Simulation summary

Compound; Space group; Case; Theory; Remark; Si 2p BE shift referenced to the same crystallographic site in the pristine host [eV]; Si 2p binding energy minus its site-averaged value in the defect-free lattice [eV]
4H-SiC; P63mc; interstitial B, 4H polytype, charge +1, atom: Si with 4 C at 1.84 to 1.94 Å and 1 B at 2.21 Å, 2.2 Å from the defect; PBEsol ΔSCF on r²SCAN geometries; "such values missed their lab check; the frozen core may make Si's shifts 10 to 20% too large"; 0.99; 0.97